Computed values

| Formula | Space group | Method | Remark | Result |
|---|---|---|---|---|
| BaRhZn2 | R3m | r2SCAN meta-GGA | - | intrinsic resistivity at 300 K 43 μΩ cm |
| CaY2Ru | P4/mmm | r2SCAN meta-GGA | - | DOS near EF (about ±0.2 eV) 0.651 states/eV per atom; isotropically averaged Drude plasma energy 3.396 eV; ωp (basal plane) 3.049 eV; c-axis Drude plasma frequency 4.002 eV; ρ × λ (directional average) 20.69 10⁻¹⁶ Ω m²; (ρλ)_ab 24.12 10⁻¹⁶ Ω m² |
| MgAu2Sn | Fm-3m | GGA-PBEsol | - | DOS near EF (about ±0.2 eV) 0.283 states/eV per atom; average Fermi velocity 11.15 10⁵ m/s; stiffness matrix element C11 93.68 GPa; stiffness matrix element C12 94.16 GPa; stiffness matrix element C44 12.76 GPa; isotropically averaged Drude plasma energy 6.790 eV |
| Ta2Nb5 | I4/mmm | GGA-PBEsol | without LO-TO splitting | highest Γ-point phonon frequency 219 cm^-1 |